DFT results

Formula & Space group & Functional & Result \\
\hline
Cs5FeO4 & P21/c & r2SCAN+U+rVV10 & C$_{11}$ 52.4 GPa; C$_{12}$ 22.4 GPa; C$_{13}$ 20.9 GPa; C$_{22}$ 42.4 GPa; C$_{23}$ 17.4 GPa; C$_{33}$ 39.7 GPa \\
tetragonal Al$_2$VHf & No. 123 & r2SCAN & average QTAIM atomic volume of Hf 16.8 Å^3; average QTAIM atomic volume of V 14.8 Å^3; average QTAIM atomic volume of Al 17.5 Å^3 \\